Simulation summary

formation of the ScCl2(OH2)⁺/Cl⁻ ion pair in electron collisions with free ScCl3(OH2) molecules by B2GP-PLYP-D3(BJ)//ωB97X-D3(BJ) (remark: not checked against measurements) => thermochemical threshold energy at 0 K 8.01 eV